DFT results

crystal; functional; result
a (21-30) grain boundary in Ru with O in hole 1 and O in hole 2; LDA (SIESTA, unrelaxed, minimal basis); specific resistance AR 0.4776 fΩ m²
the insertion of AlF into H3Si-SiH2OH; CCSD(T) at the basis limit; "insertion barrier relative to separated reactants 124.90 kJ/mol; ΔE_rxn -48.55 kJ/mol; S–T splitting of the inserting fragment 321.59 kJ/mol"
a (11-23) grain boundary in Ru with S in hole 2 and S for its tight atom; r2SCAN meta-GGA; "segregation energy normalized by the number of defects -1.73 eV; boundary energy γ -0.137 J m⁻²; GB expansion eGB 1.11 Å; specific resistance AR 0.9379 fΩ m²"
As hopping along Si⁰-Si²⁺-O at a Si(001)/SiO2 interface, model B (entry 21: Si-Si 2.35 Å, Si-O-Si 142°) at -1.2% strain; HSE06 hybrid DFT; "ΔEf referenced to the same atom in the Si crystal 2.21 eV; energy change ΔE of the diffusion jump 1.34 eV; activation barrier Ea for the diffusion jump 2.56 eV"
P for Si in plane 1 (site 3, with 2 Ti, 1 Ge and 2 Si as neighbours) at a contact of amorphous Ti0.62(Si,Ge)0.38 on Si0.5Ge0.5, sample 1; r2SCAN meta-GGA; "dopant-induced volume change -1.94 Å^3; residual energy after dopant removal -6e-05 eV; absolute value of the volume change that persists after the dopant is removed 0.022 Å^3"
As_Si defect coordinated to 3 Ge and 1 Si at site 1 in plane 1 of Si0.5Ge0.5/a-Ti0.50(Si,Ge)0.50 junction sample 15; r2SCAN meta-GGA; "dopant-induced volume change 1.94 Å^3; residual energy after dopant removal 0.00081 eV; absolute value of the volume change that persists after the dopant is removed 0.036 Å^3"
insertion CHF + H3Si–GeH3 → H3Si–CHF–GeH3; OrbMol (a learned potential, on PBE0 structures); "insertion barrier relative to separated reactants 6.16 kJ/mol; ΔE_rxn -320.29 kJ/mol; S–T splitting of the inserting fragment 65.71 kJ/mol"
Σ11(113) grain boundary in Cu with C in hole 1 and C in hole 3 and its roomy atom taken out, in a 2-fold cell; PET-MAD (a learned potential); "segregation energy normalized by the number of defects -0.876 eV; boundary energy γ -0.745 J m⁻²; GB expansion eGB 0.737 Å"
O/Re(0001) at +3.6% strain; PET-MAD (a learned potential); "adsorption energy of oxygen at a coverage of 1/4 ML -5.19 eV; differential Ead of O (θ from 1/4 to 1/2 ML) -4.94 eV; O adsorption energy (θ = 1/2 → 1 ML) -4.01 eV; vertical vibrational frequency of oxygen at a coverage of 1/4 monolayer 522 cm-1"
Σ5(210) grain boundary in iridium with silicon segregated to interstitial site 1; r2SCAN meta-GGA; "segregation energy normalized by the number of defects -1.42 eV; boundary energy γ 0.246 J m⁻²; GB expansion eGB 0.903 Å; specific resistance AR 0.636 fΩ m²"
C hop via O-Si⁴⁺-O (Si(001)/SiO2 interface, model A, around site 18, ∠Si-O-Si 144°/154°, strain -5.0%); PET-MAD (a learned potential); "ΔEf referenced to the same atom in the Si crystal 3.59 eV; energy change ΔE of the diffusion jump 0.402 eV"
the insertion of InI into H3Si-GeH3; MP2 (PySCF); "insertion barrier relative to separated reactants 177.06 kJ/mol; ΔE_rxn 10.48 kJ/mol; S–T splitting of the inserting fragment 302.70 kJ/mol"